Q: What does PET-OMAD-S (machine-learned potential) give for Ca5Ga2As6 (Pbam) (-2.4% biaxial strain in the (100) plane)?
A: The elastic strain energy is 10.61 meV atom⁻¹ and the average in-plane stress (tensile positive) is -3.140 GPa.

Q: What does PET-OMat-S (machine-learned potential) give for rhombohedral Ni₃SeO₆ (R3) (-0.5% biaxial strain parallel to (10-10)) (remark: not the ground state)?
A: The elastic strain energy is 0.463 meV atom⁻¹ and the average in-plane stress (tensile positive) is -1.478 GPa.

Q: What does PET-OMAD-S (machine-learned potential) give for hexagonal Ir₃Ti₃GeSi₂ (P-6) (-2% biaxial strain parallel to (0001))?
A: The elastic strain energy is 14.20 meV atom⁻¹ and the average in-plane stress (tensile positive) is -8.030 GPa.

Task: estimate the PBE+D3(BJ) result for rhombohedral ordered Cd₀.₅Zn₀.₅Se (R3m) (-1% biaxial strain parallel to (0001)).
Answer: elastic strain energy 1.647 meV atom⁻¹ and average in-plane stress (tensile positive) -0.971 GPa

Task: estimate the r2SCAN meta-GGA result for tetragonal VLaO₄ ((100) in-plane biaxial strain of +3%, no out-of-plane cell relaxation).
Answer: elastic strain energy 23.95 meV atom⁻¹ and average in-plane stress (tensile positive) 8.062 GPa

Q: What does DFT (PBEsol) give for orthorhombic Pd₃Rb₂Se₄ (Fddd) (+2% strain applied along the [010] axis)?
A: The elastic strain energy is 0.891 meV atom⁻¹ and the σ_uniaxial (tensile > 0) is 0.541 GPa.

Q: What does CHGNet 0.3.0 (machine-learned potential) give for La3FeAl2O9 (P4/mmm) (+1.5% uniaxial strain along [001])?
A: The elastic strain energy is 1.605 meV atom⁻¹ and the σ_uniaxial (tensile > 0) is 3.017 GPa.

Q: What does DFT-LDA give for GeSi9 (R3m) (-1.5% biaxial strain in the (0001) plane)?
A: The elastic strain energy is 6.428 meV atom⁻¹ and the average in-plane stress (tensile positive) is -3.458 GPa.

Q: What does DFT (PBEsol) give for Mg4ZrTiO8 (C2/m) (+1.5% uniaxial strain along [001])?
A: The elastic strain energy is 1.868 meV atom⁻¹ and the σ_uniaxial (tensile > 0) is 3.701 GPa.

Task: estimate the DFT (PBE) result for tetragonal NbScBa₂O₆ (P4/mmm) (+0.5% strain applied along the [110] axis).
Answer: elastic strain energy 0.227 meV atom⁻¹ and σ_uniaxial (tensile > 0) 1.175 GPa

Q: What does PET-OMAD-S (machine-learned potential) give for orthorhombic Ti₂ZrN₃ (Immm) (+0.5% biaxial strain parallel to (001))?
A: The elastic strain energy is 0.781 meV atom⁻¹ and the average in-plane stress (tensile positive) is 2.394 GPa.

Q: What does MACE-MPA-0 (machine-learned potential) give for hexagonal Fe₃Li₂TeO₈ (P6₃mc) ((0001) in-plane biaxial strain of +2.25%, no out-of-plane cell relaxation)?
A: The elastic strain energy is 8.839 meV atom⁻¹ and the average in-plane stress (tensile positive) is 5.432 GPa.

Q: What does PET-MAD-S 1.6 (machine-learned potential) give for thortveitite-type Cd₂As₂O₇ (+0.75% biaxial strain parallel to (001))?
A: The elastic strain energy is 0.547 meV atom⁻¹ and the average in-plane stress (tensile positive) is 0.842 GPa.

Q: What does PET-OMAD-S (machine-learned potential) give for vacancy-ordered double perovskite SnCs₂Cl₆ (Fm-3m) (-3% biaxial strain parallel to (110))?
A: The elastic strain energy is 4.215 meV atom⁻¹ and the average in-plane stress (tensile positive) is -0.745 GPa.

Task: estimate the DFT (PBEsol) result for C49 TiSi₂ (Cmcm) (-0.75% biaxial strain parallel to (001)).
Answer: elastic strain energy 1.498 meV atom⁻¹ and average in-plane stress (tensile positive) -2.076 GPa

Task: estimate the GFN1-xTB (tight binding) result for monoclinic ordered Ge₀.₃₇₅Si₀.₆₂₅ (Cm) ((100) in-plane biaxial strain of +3%, no out-of-plane cell relaxation).
Answer: elastic strain energy 21.45 meV atom⁻¹ and average in-plane stress (tensile positive) 4.378 GPa

Task: estimate the CHGNet 0.3.0 (machine-learned potential) result for CuAu-I ordered In₀.₅Ga₀.₅As (-0.8% biaxial strain parallel to (001)).
Answer: elastic strain energy 0.197 meV atom⁻¹ and average in-plane stress (tensile positive) -0.167 GPa

Task: estimate the DFT (PBE) result for a sheet of ZrTe5 (+2.25% biaxial strain in its plane).
Answer: elastic strain energy 8.706 meV atom⁻¹ and average in-plane stress σ_2D (+ tensile, − compressive) 1.344 N/m

Q: What does PET-MAD-S 1.6 (machine-learned potential) give for monoclinic ordered W₀.₅Mo₀.₅O₃ (P2₁/m) (+1% biaxial strain parallel to (001))?
A: The elastic strain energy is 2.029 meV atom⁻¹ and the average in-plane stress (tensile positive) is 2.320 GPa.

Q: What does DFT-LDA give for In2AlP2Sb (I-4m2) (+1.5% biaxial strain in the (001) plane, other dimensions held)?
A: The elastic strain energy is 5.243 meV atom⁻¹ and the average in-plane stress (tensile positive) is 2.080 GPa.

Task: estimate the r2SCAN+rVV10 result for hexagonal MoSnS₄ (P-6m2) (+2.4% biaxial strain parallel to (0001)).
Answer: elastic strain energy 16.91 meV atom⁻¹ and average in-plane stress (tensile positive) 5.432 GPa

Task: estimate the Stillinger-Weber (force field) result for a sheet of WMoSe4 (+2.25% uniaxial strain along a shortest lattice vector, other dimensions held).
Answer: elastic strain energy 5.743 meV atom⁻¹ and in-plane uniaxial stress (+ tensile, − compressive) 2.567 N/m

Task: estimate the GFN1-xTB (tight binding) result for a two-dimensional crystal of ordered WS₀.₅Se₁.₅ (biaxial strain ε_∥ = +1%).
Answer: elastic strain energy 2.640 meV atom⁻¹ and average in-plane stress σ_2D (+ tensile, − compressive) 1.345 N/m

Task: estimate the PET-OMat-S+D3(BJ) (machine-learned potential) result for rhombohedral Zn₃Mg₄O₇ (R3m) ((0001) in-plane biaxial strain of +1%, no out-of-plane cell relaxation).
Answer: elastic strain energy 2.353 meV atom⁻¹ and average in-plane stress (tensile positive) 3.879 GPa